[HSE06] GaN3Ra3 in P21/c, #14: calculated bandgap energy = 1.4 eV
[DD-r2SCANH with spin-orbit coupling] half-Heusler FeTeZr: calculated bandgap energy = 1.6 eV
[HSE06] O6Th2Ti in Ccce, #68: average volume per atom = 13 Å³ per atom
[Boltzmann equation in r2SCAN] vaterite-type gadolinium borate in C2/c, #15, temperature: 300: average frequency-normalised phonon linewidth at 300 K (Boltzmann transport, r2SCAN) = 1.76 %, relative coherence contribution to the lattice thermal conductivity at 300 K (BTE, r2SCAN) = 5.18 %